Compound	Space group	Case	Functional	Remark	Defect formation energy [eV]
MgNbPd$_{6}$	P4/mmm	neutral magnesium vacancy (V$_\text{Mg}$), 32-atom supercell, elemental reference states	r2SCAN+SOC	doubtful: it includes the strain energy of another functional's geometry	3.33